r²SCAN + T-matrix and Boltzmann transport gives substitutional Rh on the Ga site in beta-gallium sesquioxide (C2/m, no. 12) (octahedral Ga site, neutral charge state, directionally averaged) (remark: this method missed its lab check) a concentration of defects at which the phonon thermal conductivity at 300 K falls by 10% of 3.3e+20 cm⁻³.